Calculated properties

crystal & symmetry & system & method & true stress at 1% tensile strain [GPa] & true stress at 2.5% tensile strain [GPa] & true stress at 5% tensile strain [GPa] & true stress at 7.5% tensile strain [GPa] & true stress at 10% tensile strain [GPa] & true stress at 12.5% tensile strain [GPa] \\
\hline
C & Fd3̄m, cubic & [100] tensile test at a constant confining pressure of 4 GPa, other stresses relaxed, stress and strain measured from the hydrostatically compressed state & r2SCAN meta-GGA & 11.0 & 27.2 & 53.1 & 77.5 & 100.4 & 121.4 \\